Computed values

Task: estimate the DFT-r2SCAN result for MgZr2TiC2N2 [R-3m].
Answer: volume 11.6 Å³/atom